Simulation summary

[DFT-PBEsol] trigonal Ca₂MgS₃(11-20) slab in P-3m1, 9.7 Å film: electron affinity = 2.45 eV
[DFT-PBEsol] tetragonal Sn₂HgS₃(110) slab in I4/mmm, 11.5 Å film: electron affinity = 4.21 eV